Computed values

NiAu(001) (P4/nmm), 6.9 Å film by GGA-PBEsol => surface energy γ 1.14 J/m²
Ba2Zn2O2SeTe (P3m1), (11-20) surface, 8.4 Å film by HSE => surface energy γ 0.38 J/m²
RbSnCl3 (rubidium tin trichloride) (Amm2), (010) surface plane, 19.0 Å film by HISS (remark: doubtful: it includes the strain energy of another functional's geometry) => surface energy γ -0.10 J/m²
CsAsF4 (cesium tetrafluoroarsenate(III)) (C2), (100) surface plane, 19.0 Å film by r²SCAN-L (remark: doubtful: it includes the strain energy of another functional's geometry) => surface energy γ 0.10 J/m²
Sc4Au3Ge (R-3m), (10-10) surface, 6.8 Å film by r²SCAN+SOC (remark: doubtful: it includes the strain energy of another functional's geometry) => surface energy γ 1.26 J/m²
Sc5Pd4Al (P4/mmm), (110) surface, 9.3 Å film by MACE-MPA-0 (machine-learned potential) => surface energy γ 1.10 J/m²
CoPd5(100) (Cmmm), 3.8 Å film by HSE03 (remark: doubtful: it includes the strain energy of another functional's geometry) => surface energy γ 1.52 J/m²
CaAg2S2(11-20) (P-3m1), 4.1 Å film by GGA-PBEsol => surface energy γ 0.60 J/m²
RhAs (rhodium monoarsenide) (Pnma), (100) surface plane, 11.2 Å film by GGA-PBEsol => surface energy γ 1.78 J/m²
CsBH4 (F-43m), (001) surface, 14.4 Å film by HSE => surface energy γ 0.08 J/m²
Mg4HfAg5(110) (P4/mmm), 9.0 Å film by HSE (remark: doubtful: it includes the strain energy of another functional's geometry) => surface energy γ 1.05 J/m²
Ba2Cu3O5 (Immm), (010) surface, 3.9 Å film by r²SCAN+rVV10 => surface energy γ 0.87 J/m²